Simulation summary

r2SCAN+rVV10 predicts that Ba₃LaLuS₆ (space group R3̄c) has a mean Bader basin volume (Ba) of 26.8 Å³, a mean Bader basin volume (La) of 22.4 Å³, a mean Bader basin volume (Lu) of 13.3 Å³ and a mean Bader basin volume (S) of 31.7 Å³.
r²SCAN gives Y3PbC (space group Pm-3m) a formation energy of -0.72 eV/atom.